Simulation summary

Ta substitution for Si at the (112)[1-10] symmetric tilt GB in C11b-type WSi2, solute coverage of one atom per 0.82 nm² by r²SCAN (remark: not checked against measurements; the solute relaxes over 1 Å off that site) => segregation energy at the most stable site, relative to a substitutional site in bulk WSi2 (negative = favorable segregation) -2.39 eV
Ni substituting for W at the coincidence interface of tetragonal WSi2(110) with Ti-terminated TiN(111), substituting on the most compressed W site, one solute atom per 0.71 nm², matched at 4:9 surface cells, rotated by 0.2°, TiN strained by 1.2% and 0.4% by r²SCAN (remark: not checked against measurements; an idealized interface, with no sites tried inside the TiN) => bulk-to-segregation-site energy difference for the solute, substitutional in bulk WSi2 as reference (negative = exothermic segregation) -0.06 eV